formula  symmetry  case  method  lowest direct HSE06+G0W0 bandgap [eV]  G0W0 offset of the lowest direct gap above the band gap (HSE06 starting point) [eV]
hexagonal Na$_{5}$MgSnSb  No. 187  start: HSE06  G₀W₀@HSE06  0.81  0.00
trigonal LuBeAlC$_{2}$  No. 156  start: HSE06  G₀W₀@HSE06  2.49  1.15
orthorhombic PtHfO$_{4}$  No. 65  start: HSE06  G₀W₀@HSE06  2.88  0.00
orthorhombic NaBaPtH$_{5}$  No. 44  start: HSE06  G₀W₀@HSE06  2.77  0.06